Simulation summary

ωB97X-D3(BJ) predicts that gaseous SbH2(OEt)⁻ (doublet, anion of: ethoxodihydridoantimony) has a highest Hirshfeld spin population of any monatomic H ligand on the central Sb atom of 0.08 and a Hirshfeld spin population ρ_s(OEt) of 0.17.